{"formula": "hydroxylated monoclinic HfO2(-111) surface with terminal and bridging OH densities of 2.3 and 2.3 nm⁻², respectively", "case": "reaction O-H* + WCl5 → O-WCl4* + HCl (first ligand exchange), 1.31 nm² surface cell", "xc": "rev-vdW-DF2//r2SCAN+rVV10", "remark": "not checked against measurements; a surface atom is also pulled from its site", "overall reaction energy at the best site found, separated reactants to separated products [eV]": -2.04}